First-principles data

Q: What does AM05 give for AsBeLi(100) surface [P4/nmm] (film thickness 9.4 Å)?
A: The computed minimum direct band gap is 1.349 eV.

Q: What does r2SCAN meta-GGA give for a two-dimensional crystal of GeSbTe$_{4}$Y (remark: doubtful)?
A: The ionisation energy is 3.57 eV.

Q: What does SevenNet-l3i5 (machine-learned potential) give for V$_{\mathrm{Si}}^{×}$ in C$_{2}$NbSi [R3m] (28 atoms per supercell, pure elements as reference)?
A: The formation energy E$_{f}$ is 4.16 eV.

Q: What does DFT (PBE) give for V$_{\mathrm{B}}^{×}$ in YB$_{6}$ (yttrium hexaboride) [Pm$\bar{3}$m] (calculated in a cell of 28 atoms)?
A: The average DOS within approximately ±0.4 eV of the Fermi level is 0.154 states/eV per atom.

Q: What does DFT (PBE) give for NiSi$_{2}$ (nickel disilicide) [I4/mcm]?
A: The computed energy band gap is 0.00 eV.

Task: estimate the r²SCAN+rVV10 result for a (001) slab of ordered PtGe$_{0.5}$Si$_{0.5}$ (≈7-Å-thick layer with the outermost Ge substituted by Pb, indices in the ordered crystal's lattice basis).
Answer: E$_{vac}$ − E$_{F}$ 4.44 eV

Task: estimate the DFT (PBE) result for L12 Co$_{3}$Nb(111) surface [Pm$\bar{3}$m] (film thickness 6.2 Å).
Answer: E$_{vac}$ − E$_{F}$ 4.87 eV

Q: What does r2SCAN meta-GGA give for ferroelectric lithium metatantalate(11$\bar{2}$0) surface [R3c] (film thickness 7.8 Å)?
A: The E$_{vac}$ − E$_{CBM}$ is 3.73 eV.

Q: What does DFT (PBEsol) give for ordered In$_{0.4}$Al$_{0.6}$P$_{0.2}$As$_{0.8}$(010) surface [Imm2] (film thickness 8.2 Å)?
A: The computed minimum direct band gap is 1.307 eV.

Task: estimate the HSEsol result for Bi$_{\mathrm{Zr}}$ (site 1 of 2) in ordered Hf$_{0.25}$Zr$_{0.75}$O$_{2}$ [I$\bar{4}$2m] (16.7% Bi doping).
Answer: computed width of the largest electronic gap close to E$_{F}$ 3.566 eV, computed energy gap between occupied and unoccupied states 0.925 eV, total spin magnetic moment of the cell 1 μB and maximum local spin moment 0.146 μB

Task: estimate the HSE06@PBE result for the (100) surface of CdHgS2 [Pmn21] (8.5 Å film).
Answer: computed minimum direct band gap 2.212 eV

Q: What does DFT-LDA give for O$_{\mathrm{i}}^{×}$ in Bi$_{3}$GeSbTe$_{7}$ [P3m1] (36 atoms per supercell, pure elements as reference) (remark: doubtful: it includes the strain energy of another functional's geometry)?
A: The formation energy E$_{f}$ is -1.12 eV.

Q: What does DFT (PBEsol) give for the (11-20) surface of MgLa2TiO6 [R-3] (8.4 Å film)?
A: The mean distance to the closest neighbouring atom is 2.009 Å, the separation of the film's two opposite outermost atomic planes is 7.469 Å and the shortest interatomic distance is 1.822 Å.

Q: What does DFT (PBE) give for AsBiGaIn(11$\bar{2}$0) surface [R3m] (film thickness 6.7 Å)?
A: The mean distance to the closest neighbouring atom is 2.606 Å, the separation of the film's two opposite outermost atomic planes is 5.110 Å and the shortest interatomic distance is 2.453 Å.

Q: What does DFT (PBE) give for C14 Fe$_{2}$Ti (remark: doubtful)?
A: The lattice parameter a is 4.764 Å and the c is 7.753 Å.
Experiment gives Fe2Ti (P63/mmc) a = 4.79, c = 7.81 Å (C14).

Task: estimate the RPBE result for Sb$_{\mathrm{Si}}$ (site 1 of 2) in ordered Hf$_{0.5}$Zr$_{0.5}$SiO$_{4}$ [I$\bar{4}$m2] (1 of 6 replaced) (remark: doubtful: it includes the strain energy of another functional's geometry).
Answer: energy of substitution 7.67 eV